DFT results

| Formula | Space group | Case | Functional | Remark | Result |
|---|---|---|---|---|---|
| gas-phase dissociation SiH3Me → SiH2Me + H | - | - | CCSD(T)//ωB97X-D3(BJ) | not checked against measurements | energy required to break the bond at T = 0 K 3.94 eV |
| β-Si3N4(0001) bearing 6.0 NH2 groups and 6.0 NH groups per nm² | - | reaction N-H* + Ru(EtCp)(dmpd) → N-Ru(EtCp)* + Hdmpd (first ligand exchange; dmpd = 2,4-dimethylpentadienyl), 1.50 nm² cell | r2SCAN+rVV10 | not checked against measurements | pre-reaction adsorption energy, negative when bound -0.73 eV; energy of the separated products relative to the separated reactants 1.28 eV; energy of reaction from isolated reactants to isolated products, at the best site identified 1.16 eV; reaction energy ΔE, separated reactants → adsorbed products (before desorption) 0.62 eV; energy required to desorb the gaseous product 0.66 eV |
| ZnInGaO4 | R3m | W-for-In substitution, ordered model, charge +3, no free-carrier scattering, averaged over directions | PBEsol (partly with r2SCAN force constants) + T-matrix and Boltzmann transport | the same calculation in r2SCAN missed its lab check on dopants that give free carriers; the defect's scattering is probably a little low; the change in the bonds probably reaches beyond the atoms calculated; the real, disordered material conducts heat much less well | lattice heat conductivity for 1 × 10¹⁷ defects per cubic centimetre at room temperature 23.2 W m-1 K-1; κ_lat(300 K) at a defect concentration of 1×10¹⁸ cm⁻³ 23.0 W m-1 K-1; κ_ph (T = 300 K, n_def = 1 × 10¹⁹ cm⁻³) 21.2 W m-1 K-1; lattice thermal conductivity (LTC) with 1 × 10^20 defects/cm^3 at room temperature 15.0 W m-1 K-1; κ_L at room temperature with 1 × 10²¹ defects/cm³ 7.04 W m-1 K-1 |
| aqueous hydrolysis of the Si-N bond of Si(NH2)2(OH)-NHSiH3 (Si3N4 cluster model) assisted by F⁻ | - | 3 further explicit waters, etchant at 1 mol/L, associative path | PBE0-D3(BJ)/SMD//B3LYP-D4 | this method missed its lab check | ΔG for forming the fourth intermediate, an adduct, from the isolated reactants at 25 °C 22.6 kJ/mol; Gibbs energy at 25 °C of the fifth transition state, in which the silicon–nitrogen bond breaks, measured from the separate reactants 41.1 kJ/mol; Gibbs free energy of the product complex relative to the separated reactants at 25 °C -13.8 kJ/mol |
| m-ZrO2(-111) surface hydroxylated with 4.5 bridge-bonded OH per nm² | - | reaction O-H* + ZrCp(NMe2)3 → O-Zr(NMe2)3* + CpH (first ligand exchange), 1.33 nm² cell | r2SCAN+rVV10 | the saddle covers only a later part of the step | zero-point vibrational correction to E_a, from the start of the path -0.12 eV; ΔZPE of the transition state relative to the separated reactants -0.17 eV |
| Mn-decorated Σ11 (113)[1-10] STGB of FCC Cu | - | substituting for Cu, 4.72 solute atoms per nm² | DFT-PBEsol | - | m_Mn, magnetic moment of the Mn solute 3.63 μB |
| (211) face of bcc molybdenum carrying 8.2 H atoms/nm² annealed from a random as-deposited configuration | - | mean of 2 samples, 146 Å² surface cell | r2SCAN + Boltzmann transport | this method missed its lab check | diffuse scattering fraction 1 - p (0 for specular scattering) 0.618; Δρ·d per surface, thick-film limit, averaged over current directions 7.09 μΩ cm nm; thickness-normalized surface resistivity contribution, Δρ·t per surface, thick film, [1-1-1] current direction 5.92 μΩ cm nm; thickness-normalized surface resistivity contribution, Δρ·t per surface, thick film, [01-1] current direction 8.26 μΩ cm nm |
| diamond cubic Si | Fd-3m | Pt on Si's site next to interstitial H, net spin 1 μB at charge 0 and 0 μB at charge -1 | DFT-HSE06 | the spin is unsure; the carrier changes its orbital on the way; such barriers missed their lab check, and real ones can be far lower | Marcus hole-capture barrier, q = -1 0.51 eV |
| gaseous TaHCp2 | - | - | PBE0-D3(BJ)//ωB97X-D3(BJ) | the singlet is spin-contaminated, so the true gap may be twice this; strong spin-orbit coupling is left out | S–T gap (E_singlet − E_triplet) 22.8 kJ/mol |
| Si3Ge in the P-4m2 structure with 1.56% substitution of Ge by Al (1.9×10²⁰ cm⁻³) | - | ordered alloy, periodic array of neutral dopants, at the undoped r2SCAN lattice, no spin-orbit coupling | TASK on r2SCAN geometries | the same calculation in HSE06 missed its lab check | calculated bandgap shift of the undoped host with the same number of holes and a uniform compensating background 0.004 eV; hole effective mass from the plasma frequency (undoped host in jellium, same p) 0.287 mₑ; unscreened plasma energy of the undoped host at the same hole concentration with a jellium background 0.952 eV |
| surface reaction CCHCH2CCCH2CH2CHO(ads) + O(ads) → CCHCH2CCCH2CH2CO(ads) + OH(ads) on Ir(211) | - | - | rev-vdW-DF2 | - | C-H bond length in the transition state (breaking bond) 1.37 Å; H-O bond length in the transition state (forming bond) 1.28 Å; imaginary frequency of the transition state (magnitude, rigid slab) 1393 cm-1; net Bader charge of the adsorbate at the transition state -1.48 e; change in forward activation energy on including zero-point energy -0.15 eV |
| gaseous OsBr3⁻ | - | quintet, anion of: osmium tribromide | ωB97M-V//ωB97X-D3(BJ) | - | ΔE(quintet → triplet) excluding zero-point energy 0.56 eV |
| reaction Ru(tmm)(CO)2* → Ru(tmm)(CO)* + CO* on Ru(0001) | - | tmm: trimethylenemethane | rev-vdW-DF2 | this method missed its lab check; the barrier may be too low, as DFT didn't follow the whole path | E_a from the adsorbed reactant 0.41 eV |
| a-SiN:H ([H] = 20 at.%, cell composition Si44N62H26) | - | reaction Si-H + HF → Si-F + H2 of one molecule with one Si-H bond, at one 1.49 Å bond picked for a low product, with the attacked Si bonded to 1 H and 3 N, and the leaving H to 1 Si | r2SCAN+rVV10 | the glass is a bond-switching model | calculated Γ-point band gap of the cell before the molecule is introduced 4.42 eV; calculated E_g(Γ) of the cell in the reactant complex 4.36 eV; calculated zone-centre energy gap of the cell at the reaction's saddle point 4.35 eV; calculated zone-center band gap of the reacted supercell 4.34 eV |
| adsorbed Cl atom on the Si-terminated CoSi2(111) surface precovered with 10.8 O atoms/nm² | - | 1.12 nm² cell | rev-vdW-DF2 | this method missed its lab check on clean surfaces; the surface itself rearranges; the layer rearranges into a lower form than its reference; the layer has a lower arrangement that the search missed; may include a further rebuilding of the surface | adsorption energy ΔE_ads (exothermic negative) -3.81 eV; adsorption energy penalty vs. the clean surface (positive = weaker binding) -0.59 eV |
| amorphous phase of In-Ga-Zn-O with 2:1:1 cation stoichiometry | - | Zn atom (bonded to 4 O; to 5 O without the defect; 3.20 Å from the defect) at interstitial H (charge -1; as H on metal; nearest metals Zn at 1.6 Å, Zn at 1.7 Å, In at 2.6 Å, Ga at 2.9 Å and Zn at 3.2 Å) | DFT-r2SCAN | not checked against measurements; a learned potential made the glass; usually not the lowest form at this charge; includes a lasting rearrangement of the glass; without the cell's charged background, about 0.2 eV higher per unit of positive charge; with the core hole its sign may differ | Zn 1s XPS binding energy shift (initial-state approximation) referenced to the mean of all Zn sites in the defect-free film -0.10 eV; initial-state ΔBE(Zn 1s) vs. the same atom without the defect -0.12 eV |
| freestanding (110)-oriented HfO2 thin film 8 cation layers thick, cut from the ferroelectric orthorhombic Pca2_1 phase | - | polar axis c, with 1 × (3 O replaced by 2 N) on each face per 36 Å² cell | r2SCAN+rVV10 | the same calculation in HSE06 missed its lab check; the k-mesh can miss a band edge | mean bulk-based ionization potential (IP) of the top and bottom surfaces 6.11 eV |
| α-cristobalite SiO2(101) with 4.9 Q³ silanols/nm² | - | C atom (in a molecule with no bond to the surface; bonded to 3 H and C; one of 3 alike) of intact adsorbed tBuCOOH, coverage 0.61 per nm² | PBEsol ΔSCF on r2SCAN+rVV10 geometries | not checked against measurements | core-level C 1s binding-energy shift (relative to C bonded to 3 H and C in gaseous tBuCOOH) -0.15 eV |
| 4-layer-thick MoSe2 sheet with the atomic-plane sequence AbA BaB AcA CaC | - | sites lettered from the bottom, anions in capitals | rev-vdW-DF2 | not checked against measurements | VBM relative to the vacuum level above -5.266 eV; conduction band minimum relative to the top vacuum level -4.339 eV |
| amorphous In-Ga-Zn oxide (In:Ga:Zn = 1:1:2) | - | In atom (bonded to 6 O; 3.56 Å from the defect) at an O vacancy holding one H (charge -1; as H on metal; the missing O was bonded to 3 In and 1 Zn; nearest metals Zn at 1.9 Å, In at 2.2 Å, In at 2.6 Å, In at 3.1 Å and Zn at 3.7 Å) | LAK on r2SCAN geometries | such values missed their lab check, which had only other elements; a learned potential made the glass; metals trap two of the electrons, and in HSE06 such forms are almost never as stable as charge +1; includes a lasting rearrangement of the glass | ¹¹⁵In quadrupolar coupling constant C_Q 128 MHz |
| intermediate minimum on the potential energy surface for the gas-phase ligand exchange ScBr3 + Zn(C2H5)2 → Sc(C2H5)Br2 + Zn(C2H5)Br | - | singlet, with both the old and the new bonds, off the path | ωB97M-V//ωB97X-D3(BJ) | not checked against measurements | enthalpy change from the free reactants at 298 K -129.3 kJ/mol |
| amorphous HfSiO4 | - | one Kr atom, at one cell's bottleneck, in a ring of 1 Hf, 5 Si and 6 O atoms, centred 1.86 Å from the nearest atom of the undisturbed glass, closest contact Kr to O 2.58 Å | rev-vdW-DF2 on r2SCAN+rVV10 geometries | not checked against measurements; a learned potential made the glass | activation energy for permeation, from the gas phase to the top of the easiest path through the glass 3.03 eV; percolation barrier for diffusion through the glass, measured from the deepest site 2.73 eV |
| gas-phase dissociation MoOCl(OtBu) → MoCl(OtBu) + O | - | - | r2SCAN-D4//ωB97X-D3(BJ) | not checked against measurements | energy required to break the bond at T = 0 K 6.85 eV |
| the reaction H2O* → OH* + H* on Al-terminated RuAl(100) | - | - | rev-vdW-DF2 | not checked against measurements | Δ_rE for separately adsorbed species -0.96 eV |
| GaEt3 adsorbed on bare α-Al2O3(0001) | - | coverage 0.73 per nm², reacted: split into GaC4H10 (on Al and O) and C2H5 (on Al), 1 Ga-C bond opened | rev-vdW-DF2//r2SCAN+rVV10 | not checked against measurements; other products may be lower | reactive adsorption energy E_ads vs. gas-phase adsorbate (more negative = stronger binding) -2.43 eV |
| TiN (100), bare | - | reaction [C5H7O2]* + Ru(C6H6)(chd) → [C5H7O2]Ru(C6H6)* + chd (Ru(C6H6)(chd) = (benzene)(1,3-cyclohexadiene)ruthenium) at a full inhibitor layer of acetylacetone (enol) (bound by Hacac → C5H7O2* + ½ H2; 3.4 per nm²), 1.78 nm² cell, gas at 10 Pa | transition-state theory on optB88-vdW//r2SCAN+rVV10 | not checked against measurements; from a constrained structure, not a true saddle; its electronic state is in doubt; with estimated vibrations | E_a(from adsorbed state, 250 °C) in the Arrhenius rate law 5.36 eV; log10[k(250 °C)/s⁻¹] for the adsorbed precursor state reacting -38.6 |
| a-NiAl | - | melt-quenched, atoms at rest | LDA + Kubo-Greenwood on PBEsol geometries | the same calculation in r2SCAN missed its lab check on glasses; a learned potential made the glass | residual resistivity 86.8 μΩ·cm |
| gaseous TaO2 | - | name: tantalum dioxide | PBE0-D3(BJ)//ωB97X-D3(BJ) | not checked against measurements | vertical IP 8.81 eV; adiabatic ionization potential 8.72 eV; E(neutral) − E(anion) with both at the neutral equilibrium geometry 2.06 eV; adiabatic electron affinity (AEA) 2.06 eV; anion VDE 2.15 eV |
| bond scission of adsorbed CH3C(CH3)OH that gives CH3C(CH2)OH* and H* on cobalt (0001) | - | - | rev-vdW-DF2 | - | C-H bond length in the transition state (breaking bond) 1.42 Å; imaginary frequency of the transition state (magnitude, rigid slab) 721 cm-1; net Bader charge of the adsorbate at the transition state -0.23 e; change in forward activation energy on including zero-point energy -0.13 eV |
| gas-phase ion-pair formation e⁻ + MgCpBr → MgCp⁺ + Br⁻ + e⁻ | - | - | r2SCAN-D4//ωB97X-D3(BJ) | not checked against measurements | 0 K thermochemical limit for the reaction 7.56 eV |
| TaBr5 on the Al-terminated (110) surface of Al3Ta precovered with 7.2 Br/nm² | - | 1.4 nm² cell | optB88-vdW//rev-vdW-DF2 | the same calculation in rev-vdW-DF2 missed its lab check on clean surfaces; the surface itself rearranges; may include a further rebuilding of the surface | adsorption energy ΔE_ads (exothermic negative) -0.65 eV |
| solid Zn(C11H22N2PS2)2 (C11H22N2PS2 has SMILES CC(C)P([S-])(=NC(=S)N1CCCC1)C(C)C) | - | molecular crystal, space group P21/c, 4 formula units per primitive cell, an ordered model of a disordered crystal | rev-vdW-DF2 | - | dens. 1.372 g/cm³; cell edge length parallel to the unique axis 15.159 Å |